Calculated properties

When a free pair of neutral hydrogen and phosphorus atoms (lowest-energy electronic solution found, vs. two non-interacting atoms) is calculated with scalar-relativistic ωB97M-V (remark: not checked against measurements), the interaction energy at a separation of 0.25 Å is 252.2 eV, the interaction energy at a separation of 0.3 Å is 178.3 eV, the interaction energy at a separation of 0.35 Å is 132.1 eV, the interaction energy at a separation of 0.4 Å is 100.5 eV, the interaction energy at a separation of 0.45 Å is 77.35 eV and the interaction energy at a separation of 0.5 Å is 59.60 eV. We ran scalar-relativistic PBE0 on a free pair of neutral boron and nickel atoms (lowest-energy electronic solution found, vs. two non-interacting atoms) (remark: not checked against measurements) and found that its interaction energy at a separation of 0.1 Å is 9938.1 eV, its interaction energy at a separation of 0.125 Å is 6922.5 eV, its interaction energy at a separation of 0.15 Å is 5038.2 eV, its interaction energy at a separation of 0.2 Å is 2875.9 eV, its interaction energy at a separation of 0.25 Å is 1762.8 eV and its interaction energy at a separation of 0.3 Å is 1148.6 eV. We ran scalar-relativistic PBE0 on an isolated pair of neutral Ne and Sn atoms (lowest electronic state found, relative to the separate atoms) (remark: not checked against measurements) and found that its interaction energy at a separation of 0.2 Å is 9123.4 eV, its interaction energy at a separation of 0.25 Å is 5611.9 eV, its interaction energy at a separation of 0.3 Å is 3695.5 eV, its interaction energy at a separation of 0.35 Å is 2577.0 eV, its interaction energy at a separation of 0.4 Å is 1853.6 eV and its interaction energy at a separation of 0.45 Å is 1344.6 eV. When an isolated pair of neutral P and Cu atoms (lowest electronic state found, relative to the separate atoms) is calculated with scalar-relativistic r2SCAN (remark: not checked against measurements), the interaction energy at a separation of 0.5 Å is 838.0 eV, the interaction energy at a separation of 0.6 Å is 485.2 eV, the interaction energy at a separation of 0.7 Å is 274.9 eV, the interaction energy at a separation of 0.8 Å is 155.8 eV, the interaction energy at a separation of 0.9 Å is 91.45 eV and the interaction energy at a separation of 1 Å is 55.68 eV. When an isolated pair of neutral Al and Mn atoms (lowest electronic state found, relative to the separate atoms) is calculated with scalar-relativistic Hartree-Fock (remark: not checked against measurements), the interaction energy at a separation of 1.6 Å is 8.079 eV, the interaction energy at a separation of 1.8 Å is 4.427 eV, the interaction energy at a separation of 2 Å is 2.443 eV and the interaction energy at a separation of 2.2 Å is 1.202 eV. We ran scalar-relativistic PBE0 on a free pair of neutral vanadium and gold atoms (lowest-energy electronic solution found, vs. two non-interacting atoms) (remark: not checked against measurements) and found that its interaction energy at a separation of 0.7 Å is 726.5 eV, its interaction energy at a separation of 0.8 Å is 420.5 eV, its interaction energy at a separation of 0.9 Å is 252.4 eV, its interaction energy at a separation of 1 Å is 155.4 eV, its interaction energy at a separation of 1.1 Å is 97.17 eV and its interaction energy at a separation of 1.2 Å is 61.39 eV. We ran scalar-relativistic MP2 on a free pair of neutral manganese and yttrium atoms (lowest-energy electronic solution found, vs. two non-interacting atoms) (remark: not checked against measurements) and found that its interaction energy at a separation of 0.9 Å is 170.7 eV, its interaction energy at a separation of 1 Å is 99.63 eV, its interaction energy at a separation of 1.1 Å is 58.04 eV and its interaction energy at a separation of 2.2 Å is 1.458 eV. When a free pair of neutral rubidium and tungsten atoms (lowest-energy electronic solution found, vs. two non-interacting atoms) is calculated with scalar-relativistic Hartree-Fock (remark: not checked against measurements), the interaction energy at a separation of 0.35 Å is 9300.7 eV, the interaction energy at a separation of 0.4 Å is 6380.7 eV, the interaction energy at a separation of 0.45 Å is 4505.3 eV, the interaction energy at a separation of 0.5 Å is 3217.1 eV, the interaction energy at a separation of 0.6 Å is 1685.7 eV and the interaction energy at a separation of 0.7 Å is 957.1 eV.